First-principles data

| compound | system | theory | remark | E_B(F 1s) (adsorbate-free surface E_vac = 0, calibrated to one experimental line) [eV] |
|---|---|---|---|---|
| monoclinic HfO2(001) hydroxylated to 7.6 bridged OH groups/nm² | F atom (bonded to C, and to Hf of the surface) of intact adsorbed hexafluoroacetylacetone (enol), coverage 0.95 per nm² | r2SCAN ΔSCF on r2SCAN+rVV10 geometries | its lab check passed, but had no case like this; at best metastable, as a reacted form is lower | 693.58 |